Ti-doped monoclinic HfO2 (P21/c) with 6.25% of cation sites substituted, clamped to the polar phase's (111) plane at -3% biaxial strain, in its own lowest orientation, one quasi-random Hf30Ti2O64 cell by r2SCAN+rVV10 (remark: the monoclinic phase is strongly distorted) -> average Bader charge per Ti atom 2.36 e, average Bader charge per Hf atom 2.72 e, average Bader charge per O atom -1.35 e
Pca2₁ Hf0.5Zr0.5O2 with 12.5% Ti on the cation sites, (001) film at +2% biaxial strain, one quasi-random Hf14Zr14Ti4O64 cell by r2SCAN+rVV10 -> average Bader charge per Ti atom 2.36 e, average Bader charge per Hf atom 2.73 e, average Bader charge per Zr atom 2.69 e, average Bader charge per O atom -1.33 e